Computed values

B20 NiSi (space group P213); PBEsol (remark: doubtful: it includes the strain energy of another functional's geometry); E_f: -0.5 eV atom⁻¹ [experimental value: NiSi (Pnma): formation enthalpy -89.6 kJ/mol (298 K)]
3R-tungsten disulphide (space group R3m, No. 160), -2.4% equibiaxial strain in (0001); GFN1-xTB (tight binding); computed minimum direct band gap: 2.397 eV [experimental value: unstrained WS2 (3R, R3m): smallest direct gap 2.06 eV (77 K, A exciton transition energy, exciton binding not added)]
LiZnAuSn (space group F-43m); LDA; cell volume per atom: 17 Å³/atom
ordered Hf0.5Zr0.5O2 (space group Pc, No. 7), -1.6% equibiaxial strain in (001); r2SCAN; cell volume per atom: 11 Å³/atom